Calculated properties

Formula & Symmetry & Method & B_0 [GPa] \\
\hline
NbAg3S4 & P-43m, No. 215 & r2SCAN+rVV10 & 27 \\